When t-phase HfO2 (P42/nmc) with 3.12% Mg (cation-site basis) and 1.56% compensating O vacancies (O-site basis) (in-plane lattice fixed to the polar phase's (111) plane at +3% biaxial strain, most stable orientation of this phase, one Hf31MgO63 special quasirandom structure) is calculated with r2SCAN+rVV10 (remark: the tetragonal cell is distorted, and is tetragonal only on average), the mean q_B(Mg) is 1.77 e, the mean q_B(Hf) is 2.73 e and the mean q_B(O) is -1.37 e.

We ran r2SCAN+rVV10 on t-phase Hf0.5Zr0.5O2 (P42/nmc) with 3.12% Mg (cation-site basis) and 1.56% compensating O vacancies (O-site basis) (in-plane lattice fixed to the polar phase's (001) plane at -1% biaxial strain, most stable orientation of this phase, one Zr16Hf15MgO63 special quasirandom structure) and found that its mean q_B(Mg) is 1.77 e, its mean q_B(Hf) is 2.73 e, its mean q_B(Zr) is 2.70 e and its mean q_B(O) is -1.36 e.

When ZrO2 with the monoclinic P21/c structure, Mg acceptors on 3.12% of the cation sublattice, O-site vacancies (1.56%) providing charge compensation (in-plane lattice fixed to the polar phase's (111) plane at 0% biaxial strain, most stable orientation of this phase, one Zr31MgO63 special quasirandom structure) is calculated with r2SCAN+rVV10 (remark: the monoclinic phase is strongly distorted), the mean q_B(Mg) is 1.77 e, the mean q_B(Zr) is 2.69 e and the mean q_B(O) is -1.35 e.